Simulation summary

compound, theory, remark, result
BH2Br_ads on molybdenum (321), rev-vdW-DF2, "some starts fell apart, so it may be short-lived", "change in zero-point energy upon adsorption 0.01 eV; q_ads (Bader) -0.86 e; work-function difference between the surface with and without the adsorbate, one adsorbate per 1.11 nm² -0.05 eV; highest harmonic wavenumber of the adsorbate 2035 1/cm"
CH2CHCHCH2 adsorbed on Si-terminated tetragonal MoSi2(112), rev-vdW-DF2, -, "change in zero-point energy upon adsorption 0.06 eV; q_ads (Bader) -1.12 e; work-function difference between the surface with and without the adsorbate, one adsorbate per 1.24 nm² -0.29 eV; highest harmonic wavenumber of the adsorbate 3059 1/cm"
RuOF_ads on ruthenium (0001), rev-vdW-DF2, -, "change in zero-point energy upon adsorption 0.04 eV; q_ads (Bader) -0.54 e; work-function difference between the surface with and without the adsorbate, one adsorbate per 1.02 nm² 0.39 eV; highest harmonic wavenumber of the adsorbate 654 1/cm"
SiO_ads on iridium (111), rev-vdW-DF2, -, "change in zero-point energy upon adsorption 0.05 eV; q_ads (Bader) 0.68 e; work-function difference between the surface with and without the adsorbate, one adsorbate per 1.03 nm² 0.99 eV; highest harmonic wavenumber of the adsorbate 1143 1/cm"
CH3C(CH2)NH2_ads on rhodium (111), rev-vdW-DF2, -, "change in zero-point energy upon adsorption 0.05 eV; q_ads (Bader) 0.09 e; work-function difference between the surface with and without the adsorbate, one adsorbate per 1.01 nm² -1.29 eV; highest harmonic wavenumber of the adsorbate 3414 1/cm"